| crystal | space group | system | method | defect formation enthalpy ΔH_f [eV] |
|---|---|---|---|---|
| Mg5ZnO6 | Cmmm | neutral Mg vacancy (site 2 of 3), 24-atom cell, from the pure elements | MACE-MPA-0+D3(BJ) (machine-learned potential) | 7.7 |